| Crystal | Space group | System | Method | Remark | Result |
|---|---|---|---|---|---|
| bare NiSi(010) surface, indexed in Pnma with b as the shortest axis | - | etch step CHF3(g) → CHF2 (on 1 Si) + F (on 1 Si) (CHF3 breaking its C-F bond), periodic surface cell, 1.13 nm² in area | r²SCAN+rVV10 | a structure isn't fully relaxed; the surface is metastable, as it has a lower form | fluorine-carbon distance in the transition-state geometry, for the bond that breaks 1.90 Å; ν_imag of the transition state (lower bound) 339 1/cm |
| cubic Rh | Fm-3m, cubic | substrate-free layer, 1.76 nm thick, parallel to the (111) plane, thickness: 8 atomic layers, adsorbate: O (ordered, top side only), coverage: 8 atoms/nm² | r2SCAN meta-GGA | not checked against measurements; magnetic here, unlike the bulk, perhaps spuriously; for the clean film: the relaxation wasn't fully converged | surface binding energy per adsorbed O atom with respect to ½ O2 (negative if favourable, not ZPE-corrected) -1.99 eV |
| amorphous multicomponent oxide with In, Ga and Zn cations in a mole ratio of 1:1:2 | - | O atom (of a hydroxyl; neighbours Zn at 1.96 Å (which has 4 O), In at 2.13 Å (5 O); H at 0.979 Å; 0.98 Å from the defect) at interstitial H (charge +1; as a hydroxyl; nearest metals Zn at 2.3 Å, In at 2.5 Å, Zn at 2.6 Å, In at 2.7 Å and Zn at 3.2 Å) | LAK on r²SCAN geometries | such values missed their lab check; a learned potential made the glass; the sign means little, as η is near 1 | ¹⁷O QCC (C_Q) -5.66 MHz; EFG asymmetry parameter η 0.83 |
| the gas-phase dissociation Ru(CO)4(CNMe) → Ru(CO)4 + CNMe | - | CNMe: methyl isocyanide | r²SCAN-D4//ωB97X-D3(BJ) | not checked against measurements | ΔE_diss(0 K) 1.75 eV |
| perovskite SrTiO3 supercell of 8 formula units with 1 Sr removed and 2 H added interstitially | - | Pm-symmetry configuration, lowest in energy of those found, stress σ = 0, pseudocubic directions with c ≥ b ≥ a | DFT (PBEsol) | not checked against measurements | a-axis length 3.875 Å; lattice parameter b 3.902 Å; cell length c 3.913 Å; cell volume per formula unit 59.16 Å³; mean interoctahedral B–X–B bond angle 165.5 °; maximum angular distortion of the unit cell from 90° 0.1 ° |
| aqueous conversion of [Hg(NH3)3(H2O)2]²⁺ (trigonal bipyramidal, singlet) to [Hg(NH3)3]²⁺ (T-shaped, singlet) | - | stoichiometry completed with H₂O(l) | r²SCAN-D4/SMD//B3LYP-D4 with no outer waters | not checked against measurements | Gibbs energy change under standard-state conditions at 25 °C -4.4 kJ/mol |
| O-deficient site (V_O) with 2 H added, close to the a-HfO2/a-InGaZnO4 interface | - | 2.4 Å deep in a-InGaZnO4, measured from interface 1 | r2SCAN meta-GGA | one site in one model; includes a wider rearrangement of the stack; a lower structure may be missing; the passivant doesn't stay bonded at the defect; not checked against measurements | BE (positive if bound) vs. 2 separate interstitial H 5.8 Å into a-InGaZnO4, EF set at the a-InGaZnO4 VBM -0.51 eV; binding energy (positive if bound) relative to 2 separate atoms of interstitial H 5.8 Å into the amorphous InGaZnO4, Fermi level at mid-gap of amorphous InGaZnO4 -0.51 eV; BE (positive if bound) vs. 2 separate interstitial H 5.8 Å into a-InGaZnO4, EF set at the a-InGaZnO4 CBM -0.51 eV |
| CHC* dissociation into CH* and C* on the Al-terminated RuAl(100) surface | - | - | harmonic transition-state theory on rev-vdW-DF2 | this method missed its lab check on barriers | decadic logarithm of the forward rate coefficient in s⁻¹ at 200 °C -5.0; decadic logarithm of the forward rate coefficient in s⁻¹ at 300 °C -1.9; decadic logarithm of the forward rate coefficient in s⁻¹ at 400 °C 0.3; log10 kb (s⁻¹ per site, unit coverages) at 300 °C 5.3 |
| tetragonal (P42/nmc) Hf0.5Zr0.5O2 with Gd on 3.12% of the cation sites and Ta on 3.12% of the cation sites | - | stress-free, one quasi-random Hf15Zr15GdTaO64 cell | r2SCAN meta-GGA | the same calculation in r2SCAN+rVV10 missed its lab check; the cell is held, and may deform if free; functionals disagree widely | one third of the trace of the static dielectric tensor at fixed strain 91.2; lowest principal static dielectric constant at constant strain 18.3; intermediate principal static dielectric constant (strain-clamped) 114.3; highest principal static relative permittivity at constant strain 140.9 |
| amorphous HfO2 surface bearing 6.7 OH groups per nm² | - | reaction O-H* + HfCl4 → O-HfCl3* + HCl at a full inhibitor layer of ethanethiol (bound by EtSH + OH* → C2H5S* + H2O; 3.3 per nm²), 1.19 nm² of surface per supercell | optB88-vdW//r²SCAN+rVV10 | not checked against measurements; from a constrained structure, not a true saddle; one patch of a glass that a learned potential made | saddle-point energy relative to the isolated reactants -0.77 eV; activation barrier relative to the adsorbed state 0.60 eV; change in transition-state energy due to the inhibitor (inhibited − uninhibited, most favorable site on each) 0.72 eV |
| amorphous In-Ga-Zn oxide (In:Ga:Zn = 2:3:1) | - | Ga atom (neighbours O at 1.92, 1.97, 2.00, 2.00 and 2.05 Å; H at 1.78 Å; nearest metal In at 3.01 Å; 1.78 Å from the defect) at interstitial H (charge -1; as H on metal; nearest metals Ga at 1.8 Å, In at 2.0 Å, Ga at 2.8 Å, Ga at 3.0 Å and Ga at 3.2 Å) | HSE06 ΔSCF on r²SCAN geometries | not checked against measurements; a learned potential made the glass; usually not the lowest form at this charge; without the cell's charged background, about 0.2 eV higher per unit of positive charge | ΔEB(Ga 2p) with respect to the pristine-film Ga average -0.29 eV |
| bare Mo(110) | - | bis(acetylacetonato)dioxomolybdenum adsorbed on a full inhibitor layer of butanethiol (bound by BuSH → C4H9S* + ½ H2; 5.9 per nm²), less one molecule per cell,, 1.54 nm² cell | optB88-vdW//r²SCAN+rVV10 | not checked against measurements | energy of molecular adsorption, with negative values meaning bound -0.99 eV |
| amorphous multicomponent oxide with In, Ga and Zn cations in a mole ratio of 5:1:6 | - | O atom (bonded to 1 In and 2 Zn; to 1 In and 3 Zn without the defect; 2.29 Å from the defect) at interstitial H (charge -1; as a hydroxyl; nearest metals Zn at 2.4 Å, Zn at 2.5 Å, In at 2.5 Å, Zn at 2.5 Å and In at 2.9 Å) | r2SCAN meta-GGA | not checked against measurements; a learned potential made the glass; metals trap two of the electrons, and in HSE06 such forms are almost never as stable as charge +1; includes a lasting rearrangement of the glass; without the cell's charged background, about 0.2 eV higher per unit of positive charge; with the core hole its sign may differ | initial-state contribution to the O 1s binding energy shift from the average over O atoms in the defect-free film 0.04 eV; initial-state chemical shift of the O 1s XPS binding energy from the same atom's defect-free value -0.38 eV |
| elementary step *Al(acac)Cl → *AlCl + *acac over Al/Co-terminated CoAl(110) | - | acac: acetylacetonate | harmonic transition-state theory on r²SCAN+rVV10//rev-vdW-DF2 | the same calculation in rev-vdW-DF2 missed its lab check on barriers; DFT didn't follow the whole path; the slab's lower magnetic state isn't used | log10 kb (s⁻¹ per site, unit coverages) at 300 °C 10.0 |
| otherwise H-passivated 4H-SiC(000-1) surface with bilayer-high steps | - | reaction Cl* + H* → HCl(g) (recombinative desorption) at an atom of a step's edge and a top atom bonded to it (Si-Cl and C-H), slab model with a 2.62 nm² lateral cell | transition-state theory on r²SCAN+rVV10 | this method missed its lab check on barriers; the products lie above the transition state; the saddle may be that of another motion | log10 k (k in s⁻¹) at 1100 °C 2.0; log10 k (k in s⁻¹) at 1350 °C 4.0; log10 k (k in s⁻¹) at 1600 °C 5.6 |
| C54 TiSi2 (121) twin boundary | - | cell setting with a < b < c | LAK + Landauer transport | the same calculation in r2SCAN missed its lab check on pure metals' clean boundaries | RA product 2.11 fΩ m²; mean reflection coefficient for electrons 57.3 %; area-normalized Landauer conductance 0.2721 ×10¹⁵ S/m² |
| Ge(100)-(2×1):H,OH (one of each per dimer, OH at the same end of every dimer in a row) | - | band of the Ge-O stretch of O bonded to Ge and Mo (mixed with the skeletal bend at Mo bonded to Cl and three O; one mode per cell) at the reacting site after the step O-H* + MoO2Cl2 → O-MoO2Cl* + HCl, computational cell 1.3 nm² in area | rev-vdW-DF2 | the product may have lower forms | harm. freq. 438 1/cm |
| Al-substituted polar orthorhombic ZrO2 with Al on 6.25% of cation sites and 1.56% of the O sites vacant to compensate it | - | zero stress, one Zr30Al2O63 special quasirandom structure (SQS) | r²SCAN+rVV10 | - | one third of the trace of the static dielectric tensor at fixed strain 29.5; static k value along the long a-axis at fixed strain 20.9; static relative permittivity εr along the b axis at constant strain 28.3; static relative permittivity εr along the polar c-axis at constant strain 39.3 |
| gas-phase reaction W(CO)5(NCMe) → W(CO)4(NCMe) + CO | - | NCMe: acetonitrile | ωB97M-V//PBE0-D3(BJ) | this method missed its lab check | bond-breaking enthalpy at 298 K 169.3 kJ/mol; Gibbs free energy of reaction at 298 K and 1 bar 116 kJ/mol; Gibbs free energy of reaction at 500 K and 1 bar 79 kJ/mol; Gibbs free energy of reaction at 700 K and 1 bar 41 kJ/mol |
| elementary step TaNI4* → TaNI3* + I* on the N-terminated (10-11) surface of ε-phase TaN | - | - | r²SCAN+rVV10//rev-vdW-DF2 | the same calculation in rev-vdW-DF2 missed its lab check | ETS − EIS, with the adsorbed reactant as initial state 0.01 eV |
| amorphous Al2O3 surface bearing 7.2 OH groups per nm² | - | H2 adsorbed on a full inhibitor layer of pivalic acid (bound by tBuCOOH + OH* → C5H9O2* + H2O; 3.6 per nm²), 1.11 nm² of surface per supercell | transition-state theory on r²SCAN+rVV10 | this method missed its lab check on layers' densities and losses; one patch of a glass that a learned potential made; the slab has a lower form | log10 of the pre-exponential for desorption of the adsorbed molecule without reaction, in s⁻¹, at 250 °C 11.9; log10(k_des/s⁻¹) for molecular desorption at 150 °C 12.6; log10(k_des/s⁻¹) for molecular desorption at 250 °C 12.5; log10(k_des/s⁻¹) for molecular desorption at 350 °C 12.4; log10(k_des/s⁻¹) for molecular desorption at 450 °C 12.3 |
| InGaZnO4 in the amorphous state | - | Ga atom (bonded to 5 O; 3.17 Å from the defect) at an O vacancy (charge +2; the missing O was bonded to 2 In, 1 Ga and 1 Zn; nearest metals In at 2.3 Å, In at 2.3 Å, Zn at 2.5 Å, Ga at 2.9 Å and Ga at 3.2 Å) | HSE06 on r²SCAN geometries | such values missed their lab check; a learned potential made the glass | ⁷¹Ga quadrupolar coupling constant C_Q -15.4 MHz |
| gaseous Ni(CO) | - | name: carbonylnickel | binary-encounter-Bethe (BEB) theory on Hartree-Fock orbitals with an ωB97M-V threshold | not checked against measurements; its ionization threshold is unsure; Hartree-Fock's electronic state may differ from DFT's | Maxwellian electron-impact ionization rate coefficient at Te = 2 eV 2.8e-16 m³/s; Maxwellian electron-impact ionization rate coefficient at Te = 3 eV 1.6e-15 m³/s; Maxwellian electron-impact ionization rate coefficient at Te = 5 eV 8.6e-15 m³/s; Maxwellian electron-impact ionization rate coefficient at Te = 10 eV 4.1e-14 m³/s |
| the aqueous equilibrium [CeF6]²⁻ + F⁻ ⇌ [CeF7]³⁻ | - | - | ωB97M-V/C-PCM//B3LYP-D4 with no outer waters | the same calculation in ωB97M-V/SMD missed its lab check | log₁₀ K_bind (25 °C) 0.4 |
| CH2NH* → CH2* + NH* on Si-terminated NiSi2(111) | - | - | rev-vdW-DF2 | not checked against measurements | surface reaction energy ΔE, each adsorbate in its own cell 0.48 eV |
| gas-phase ion-pair formation e⁻ + IrCp(CO)(OH2) → IrCp(OH2)⁻ (as loosely held pieces) + CO⁺ + e⁻ | - | - | r²SCAN-D4//ωB97X-D3(BJ) | not checked against measurements | reaction threshold energy from thermochemistry at 0 K 16.18 eV |
| free-standing (211) slab of antipolar orthorhombic (Pbca) Hf0.5Zr0.5O2 with 2 cation layers | - | pristine surface, alternating planes of hafnium and zirconium, indexed using lattice parameters 10.0, 5.2 and 5.1 Å | r²SCAN+rVV10 | not checked against measurements; it may have no barrier to the lower form; only metastable | average net cation charge from Bader analysis in cation layer 1, counted from the termination with the higher vacuum level 2.64 e; average net cation charge from Bader analysis in cation layer 2, counted from the termination with the higher vacuum level 2.64 e |
| hydrogen-passivated silicon (001) 2×1 surface at +3.0% strain parallel to the surface | - | reaction H* + H* → H2(g) (recombinative desorption) with one atom from each of two neighbouring top atoms that aren't dimerised (SiH-H and SiH-H), slab model with a 2.51 nm² lateral cell | r²SCAN+rVV10 | not checked against measurements | reaction energy with products at infinite separation 0.27 eV; surface reaction energy excluding product desorption 0.26 eV; E_des (product) 0.01 eV |
| Mn substituting for Mo adjacent to V_Se in free-standing monolayer 2H-MoSe2 | - | - | HSE06 hybrid DFT | such sites, shapes and spins missed their lab check | nearest-neighbour Mn–Se distance in charge state -2 2.45 Å; Bader charge of the Mn atom in charge state -2 1.02 e |
| polar orthorhombic (Pca21) Hf0.5Zr0.5O2 with Y on 3.12% of the cation sites, Ga on 3.12% of the cation sites and compensating vacancies on 1.56% of the O sites | - | stress-free, one quasi-random Hf15Zr15YGaO63 cell, single domain, axis 1 the long one and 3 along the polarization as counted from fluorite | DFT-LDA | not checked against measurements | elastic stiffness coefficient c11 (Voigt notation) 378 GPa; elastic stiffness coefficient c22 (Voigt notation) 401 GPa; elastic stiffness coefficient c33 (Voigt notation) 394 GPa; elastic stiffness coefficient c23 (Voigt notation) 140 GPa; elastic stiffness coefficient c13 (Voigt notation) 129 GPa; elastic stiffness coefficient c12 (Voigt notation) 165 GPa |
| cubic GaP | - | O_P defect, defect charge of -1 | HSE06 hybrid DFT | from a small supercell, whose images affect the defect strongly | isotropic on-site force constant of O 2.5 eV/Å² |
| Cd-substituted polar orthorhombic HfO2 with Cd on 6.25% of cation sites and 3.12% of the O sites vacant to compensate it | - | σ = 0, Hf30Cd2O62 SQS (one configuration), homogeneous P reversal through Pbcm, O anions traversing the metal planes | r2SCAN meta-GGA | not checked against measurements | energy barrier for polarization reversal 165.0 meV per formula unit; energy of the switched state relative to the initial state, with the dopant sites unchanged 0.1 meV per formula unit; switched charge density along c divided by two (Ps) 64.7 μC/cm² |